We ran WC on Mg₃LiAu₂ in P3̄m1 (remark: doubtful: it includes the strain energy of another functional's geometry) and found that its MgAu–MgLi mixing energy (Pm3̄m endmembers as reference) is -110.3 meV per atom.